DFT results

## Rb2WBr6 (C2/m), (20-1) surface, ending in RbBr3 over W
r²SCAN+U+rVV10 results
average surface stress (f_xx + f_yy)/2 (positive in tension): 0.1 N/m

## SrBi2O4 (C2/m), interstitial O
HSE06 hybrid DFT results
ZPL position for hole capture by a center of charge -1: 2.04 eV
lattice reorganization energy λ (h⁺ capture, initial q = -1): 1.07 eV
mean phonon energy of the q → q + 1 hole-capture transition with q = -1: 54 meV
lower bound on the Huang–Rhys factor S for hole capture in charge state -1: 20.0
classical NMP hole-capture barrier (initial charge state -1): 0.22 eV
vertical emission energy for radiative hole capture by the -1 state: 0.96 eV

## cubic diamond (carbon), defect pair of a substitutional P impurity and interstitial C
r2SCAN meta-GGA results
remark: the host may rearrange around P_C–C_i(-1)
pairing energy (energy cost of separating the pair) for P_C^0 + C_i^-1 → (P_C-C_i)^-1: 5.42 eV

## β-MoB2 (R-3m), B and Mo on each other's sites, charge: 0
r2SCAN meta-GGA results
remark: ends as another defect, in which an exchanged atom lies far from the site that it was given
defect formation energy E_form of a closely spaced antisite pair: 5.88 eV

## scandium oxychloride (ScOCl) (Pmmn), missing Cl atom
r²SCAN+rVV10 with HSE06 band edges results
remark: further charges may be stable
emission FWHM at 300 K for hole capture in charge state 0: 0.62 eV

## LiGdCl4 (I4_1/a), (112) surface, terminated by a half-occupied layer of Cl over Cl, a half-occupied layer of Cl and Cl, from the bulk band edges
r2SCAN meta-GGA results
valence band maximum below the vacuum level: 8.4 eV

## ferroferric oxide (Fe3O4) (Imma), (011) surface, terminated by Fe over 4 O
r2SCAN meta-GGA results
electron work function: 5.0 eV
measured: Fe3O4 (magnetite): work function 4.05 eV (single crystal, 4.2 K, photothreshold, cleaved natural crystal, below Verwey transition, photoemission threshold)

## PdGeTe4 (P2/m)
r²SCAN+rVV10 results
exfoliation energy: 34.1 meV/Å²
E_exf per atom: 163 meV/atom
exfoliation energy of the unrelaxed monolayer: 44.1 meV/Å²
Fermi-level DOS of the isolated layer: 0.49 per eV per atom
work function W of the 2D sheet: 4.98 eV

## CaFeOSe (Pnma), (001) surface, terminated by Ca over Se
r2SCAN meta-GGA results
occupied surface-state energy referenced to the valence band top: 0.30 eV
average surface stress (f_xx + f_yy)/2 (positive in tension): 0.2 N/m

## Sc6AsS4 (Cmcm), (130) surface, terminated by a half-occupied layer of ScAs over Sc
r2SCAN meta-GGA results
outward shift δz of outer As atoms with respect to mid-slab: 0.01 angstrom
outward shift δz of outer Sc atoms with respect to mid-slab: -0.28 angstrom

## AgGa0.1Al0.9O2 (R-3m), chemically disordered alloy
r2SCAN meta-GGA results
heat of formation: -2.1 eV/atom

## SrRu2Zn2B (P4/mmm), (001) surface, terminated by Sr over Zn and, on the other side, terminated by Zn over Ru2B
r2SCAN meta-GGA results
average surface energy: 1.11 J m⁻²
isotropic part of the mean tensile surface stress: 0.8 N/m

## Sr2YAlTe5 (Cmc21), Mg on Al's site
r²SCAN+rVV10 with HSE06 band edges results
no-phonon line energy for electron trapping by the defect in charge state 0: 1.59 eV
lattice relaxation energy for electron capture by the 0 charge state: 0.62 eV
mean phonon energy E_ph for capture of an electron by the 0 charge state: 14 meV
lower bound on the HR factor for electron capture at charge 0: 42.8
classical CC-diagram barrier to nonradiative electron trapping by a defect of charge 0: 0.38 eV
emission maximum assuming radiative electron capture by a center of charge 0: 0.98 eV

## CaIn2P2 (P6_3/mmc), (0001) surface, terminated by In over P
r2SCAN meta-GGA results
calculated surface electronic gap: 0.31 eV

## CuAu-type InGaAs2, defect pair of a Te-on-As substitution and a missing As atom, alloy in an ordered configuration
HSE06 hybrid DFT results
remark: shallow levels aren't counted
highest thermodynamically stable charge state: 2 e
lowest stable charge state: 0 e

## Ca3Ag2In4 (C2/m), (010) surface, terminated by Ca3Ag2In4 over Ca3Ag2In4
r2SCAN meta-GGA results
average surface stress (f_xx + f_yy)/2 (positive in tension): 0.9 N/m

## CaAu2Si2 (I4/mmm), (101) surface, terminated by Ca over Au
r2SCAN meta-GGA results
electron work function: 2.4 eV

## CdC2H3PO3·H2O (Pmn21)
r²SCAN+rVV10 results
layer thickness d (between outermost atomic centres): 11.04 angstrom
bulk interlayer spacing: 8.84 angstrom
closest atomic contact between neighboring layers: 2.35 angstrom

## Lu2ZrO5 (Cmcm), H interstitial defect, under the most favorable growth conditions for the defect
r²SCAN with HSE06 band edges results
remark: further charges may be stable
E_f(q = +1, E_F = E_VBM): -2.15 eV
E_f(q = 0, E_F = E_VBM): 2.58 eV
E_f(q = -1, E_F = E_VBM): 5.62 eV

## Ba8V7O22 (C2/m), (20-1) surface, terminated by 2 O (out of BaO2) over BaO, VO, Ba (out of BaO2) and O
r²SCAN+U results
surface energy: 1.0 J m⁻²

## diamond cubic silicon (Fd-3m), defect pair of a substitutional N impurity and a substitutional Sb impurity
HSE06 hybrid DFT results
pairing energy (energy cost of separating the pair) for p-type limit, E_F = E_v: 0.06 eV
pairing energy (energy cost of separating the pair) for E_F = E_v + E_g/2: 1.10 eV
pairing energy (energy cost of separating the pair) for n-type limit, E_F = E_c: 1.45 eV
pairing energy (energy cost of separating the pair) for neutral defects: 1.67 eV

## BaBi3 (Pm-3m), (111) surface, terminated by BaBi3 over BaBi3
r²SCAN+rVV10 results
outward shift δz of outer Ba atoms with respect to mid-slab: -0.03 angstrom
outward shift δz of outer Bi atoms with respect to mid-slab: -0.14 angstrom

## strontium peroxide (SrO2) (C2/c), Cl-on-O substitution
r²SCAN with HSE06 band edges results
trap level E_t − E_v (0/+1): 1.65 eV
trap depth E_c − E_t (0/+1): 3.53 eV
trap level E_t − E_v (-1/0): 2.14 eV
trap depth E_c − E_t (-1/0): 3.04 eV

## RbVF4·2H2O (C2/c), (10-1) surface, terminated by H over FHO
r²SCAN+U results
surface energy: 0.2 J m⁻²